ordered MgSe0.5Te0.5 (space group I-42d) | PBEsol+D3 | G_Hill 12.02 GPa | aggregate Young's modulus Y (VRH) 32.98 GPa | elastic constant C11 51.70 GPa | elastic constant C12 37.81 GPa | elastic constant C13 38.56 GPa | elastic constant C33 52.79 GPa
Mg3BN3 (space group P4/mmm) | PET-MAD-S 1.6 (machine-learned potential) | G_Hill 50.03 GPa | aggregate Young's modulus Y (VRH) 131.6 GPa | elastic constant C11 275.5 GPa | elastic constant C12 26.23 GPa | elastic constant C13 42.80 GPa | elastic constant C33 293.0 GPa
MgVO3 (space group Cmcm) | PBEsol | G_Hill 34.61 GPa | aggregate Young's modulus Y (VRH) 94.40 GPa | largest local magnetic moment (spin contribution) 0.754 μB | ν (Hill average) 0.364
RuCo4Si5 (space group P4/mmm) | PET-OMat-S (machine-learned potential) | G_Hill 62.06 GPa | aggregate Young's modulus Y (VRH) 169.5 GPa | elastic constant C11 267.4 GPa | elastic constant C12 205.8 GPa | elastic constant C13 167.4 GPa | elastic constant C33 274.9 GPa
NaAlSnPbO6 (space group R3) | SevenNet-0 (machine-learned potential) | G_Hill 55.63 GPa | aggregate Young's modulus Y (VRH) 142.9 GPa | elastic constant C11 203.0 GPa | elastic constant C12 92.56 GPa | elastic constant C13 62.49 GPa | elastic constant C33 165.6 GPa
Ba4Mg4Si3Ge (space group Pm) | r2SCAN | G_Hill 22.57 GPa | aggregate Young's modulus Y (VRH) 55.71 GPa | alloy formation enthalpy from the Pnma parent compounds BaMgSi and BaMgGe 0.080 meV per atom | ν (Hill average) 0.234 | longitudinal acoustic velocity (polycrystalline average) 4.040 km s⁻¹ | polycrystalline transverse sound velocity 2.381 km s⁻¹
CaMg2Tl4Al2 (space group C2/m) | MACE-MPA-0 (machine-learned potential) | G_Hill 7.22 GPa | aggregate Young's modulus Y (VRH) 20.14 GPa | largest normal-mode wavenumber at the simulation cell's Brillouin-zone center 202.2 cm^-1 | ν (Hill average) 0.394 | longitudinal acoustic velocity (polycrystalline average) 2.451 km s⁻¹ | polycrystalline transverse sound velocity 1.024 km s⁻¹
Y4Zr4BiSb3 (space group Amm2) | PET-OMat-S (machine-learned potential) | G_Hill 39.10 GPa | aggregate Young's modulus Y (VRH) 100.5 GPa | largest normal-mode wavenumber at the simulation cell's Brillouin-zone center 211.1 cm^-1 | alloy formation enthalpy from the I4/mmm parent compounds YZrSb and YZrBi 1.273 meV per atom | ν (Hill average) 0.285 | longitudinal acoustic velocity (polycrystalline average) 4.317 km s⁻¹
Sn2Ge4Te5S (space group Pm) | MACE-MPA-0 (machine-learned potential) | G_Hill 8.18 GPa | aggregate Young's modulus Y (VRH) 21.02 GPa | largest normal-mode wavenumber at the simulation cell's Brillouin-zone center 243.5 cm^-1 | alloy formation enthalpy from the P21/m parent compounds SnGe2Te3 and SnGe2S3 -1.567 meV per atom | ν (Hill average) 0.284 | longitudinal acoustic velocity (polycrystalline average) 2.240 km s⁻¹
CdHg6SeS6 (space group Imm2) | PBEsol | G_Hill 15.74 GPa | aggregate Young's modulus Y (VRH) 43.34 GPa | largest normal-mode wavenumber at the simulation cell's Brillouin-zone center 280.0 cm^-1 | ν (Hill average) 0.377 | longitudinal acoustic velocity (polycrystalline average) 3.303 km s⁻¹ | polycrystalline transverse sound velocity 1.466 km s⁻¹
Cu2HgSiS3Se (space group Cm) | PET-OMat-S (machine-learned potential) | G_Hill 26.16 GPa | aggregate Young's modulus Y (VRH) 69.53 GPa | ν (Hill average) 0.329 | longitudinal acoustic velocity (polycrystalline average) 4.366 km s⁻¹ | polycrystalline transverse sound velocity 2.205 km s⁻¹ | ΘD (elastic) 269.0 K
AgSi2P3 (space group Cm) | r2SCAN | G_Hill 45.56 GPa | aggregate Young's modulus Y (VRH) 117.6 GPa | ν (Hill average) 0.291 | longitudinal acoustic velocity (polycrystalline average) 6.490 km s⁻¹ | polycrystalline transverse sound velocity 3.524 km s⁻¹ | ΘD (elastic) 435.8 K